| compound | symmetry | system | method | density of states within about 0.4 eV of the Fermi level [states/eV per atom] |
|---|---|---|---|---|
| RhNiAl2 | P4/mmm | Pt substituting for Rh (next to 8 Al and 6 Ni), 8.33% Pt | r2SCAN+rVV10 | 0.478 |
| BiIn2Se4 | Imma | - | DFT-r2SCAN | 0.255 |